Simulation summary

Within PBEsol ΔSCF on r²SCAN+rVV10 geometries, a surface O atom (bonded to Si, and to Zr of the adsorbate; 0.4 Å below the adsorbate-free surface's top heavy atom) beside the adsorbed product of the step O-Zr(NMe2)3* + O → O-Zr(NMe2)2(NMeCH2)* + OH (earlier: Zr(NMe2)4 binds at O-H and loses NMe2 as HNMe2) on (101) surface of α-cristobalite SiO2 with a single-silanol density of 4.9 nm⁻² (surface coverage 0.61 nm⁻²) (remark: its lab check passed, but had no case like this; the product may have lower forms) is found to have an O 1s binding energy (referenced to the vacuum level of the adsorbate-free surface, calibrated to one measured line) of 536.20 eV and an O 1s binding energy shift relative to the substrate peak of -1.75 eV.